Computed values

At the optB88-vdW level, neutral interstitial C in Hf2NbCN2 (P3m1) (relative to the pure elements, supercell of 24 atoms) (remark: doubtful: it includes the strain energy of another functional's geometry) shows a formation energy of 4.24 eV.
At the LDA level, a neutral O monovacancy (site 3 of 4) in BaPbZr2O6 (Amm2) (relative to the pure elements, supercell of 30 atoms) (remark: doubtful: it includes the strain energy of another functional's geometry) shows a formation energy of 5.43 eV.
At the LDA level, a neutral O monovacancy in alpha-quartz GeO2 (P3_221) (Ge-rich limit, 27-atom supercell) (remark: doubtful: it includes the strain energy of another functional's geometry) shows a formation energy of 0.77 eV.
According to PET-OMAD-S (machine-learned potential), a neutral Ga vacancy in InGaTe2 (R-3m) (28-atom cell, from the pure elements) has a formation energy of 0.38 eV.